{"formula": "Zr4InC2S(11-20) surface", "sg": "P-6m2", "case": "8.4 Å film", "xc": "r²SCAN+D3(BJ)", "N(E) within ~0.2 eV of E_F [states/eV per atom]": 0.583}